Calculated properties

r2SCAN+SOC predicts that the (10$\bar{1}$0) Mg$_6$La$_2$Ge$_3$ surface (space group P$\bar{6}$2m, No. 189) (14.2 Å film) has a work function φ of 3.72 eV.
AM05 gives the (11$\bar{2}$0) SrAu$_3$ surface (space group R$\bar{3}$m, No. 166) (4.7 Å film) a work function φ of 4.37 eV.